Computed values

Q: What does r2SCAN+rVV10 give for a gain peak (mostly the scissor of BH2 bonded to Ge) in the infrared difference spectrum (after less before, reacting groups only, field normal to the surface, 20 cm-1 line width) of the step BH3(g) → BH2* + H* (at neighbouring atoms of two dimers in one row (bare Si and bare Ge)) on clean, 2×1-reconstructed (001) face of silicon (lateral cell size 2.4 nm²) (remark: the product may have lower forms)?
A: The harmonic wavenumber is 1112 cm-1.